- AuCu3-type ScIn3: r2SCAN density of states within about 0.2 eV of the Fermi level 0.461 states/eV per atom